Simulation summary

Formula  Space group  Case  Theory  Remark  Result
silicon carbide  P63mc  substitutional Ga on the Si site at the (6,2) double Shockley stacking fault on the (0001) plane, 4H structure, stacking in Zhdanov notation toward the Si-polar face, net charge -1, ΔE = E(site) − E(bulk h site on the polar fault's lower-energy side)  PBEsol on rescaled r2SCAN geometries (VASP)  not checked against measurements; uncertain by about 0.01 eV from the potential step across the fault  relative defect energy ΔE at a cubic (k) site 0.9 Å from the fault mid-plane towards the anion-polar face 0.214 eV; segregation energy in a cubic-stacked layer 1.6 Å from the fault centre towards the cation face 0.149 eV; segregation energy in a cubic-stacked layer 4.1 Å from the fault centre towards the cation face 0.082 eV
GaAs  F-43m  As on Ga's site at the extrinsic stacking fault on (111), charge 0, relative to its site in the bulk  PBEsol on rescaled r2SCAN geometries (VASP)  not checked against measurements  relative defect energy ΔE at a cubic (k) site 1.2 Å from the fault mid-plane towards the anion-polar face -0.111 eV; segregation energy in a hexagonally stacked layer 2.0 Å from the fault centre towards the cation face -0.062 eV; segregation energy in a cubic-stacked layer 5.3 Å from the fault centre towards the cation face -0.111 eV
germanium  Fd-3m  Zr substituting for Ge at an intrinsic stacking fault (ISF) on (111), charge state 0, relative to its bulk site  r2SCAN (VASP)  not checked against measurements; a lower structure may be missing  relative energy of the site with local hexagonal stacking at a distance of 0.4 Å from the middle of the fault -0.437 eV; relative energy of the site with local hexagonal stacking at a distance of 2.9 Å from the middle of the fault -0.107 eV; relative energy of the site with local cubic stacking at a distance of 3.7 Å from the middle of the fault -0.455 eV; relative energy of the site with local cubic stacking at a distance of 10.3 Å from the middle of the fault -0.001 eV